Calculated properties

## HfN (P63/mmc), at 5 GPa, started as NiAs type
LDA results
remark: doubtful: it includes the strain energy of another functional's geometry
enthalpy with the P63/mmc phase taken as zero: 361.6 meV atom⁻¹

## CoSe (Fm3̄m), at 3 GPa
SevenNet-0 (machine-learned potential) results
enthalpy with the P63/mmc phase taken as zero: 273.0 meV atom⁻¹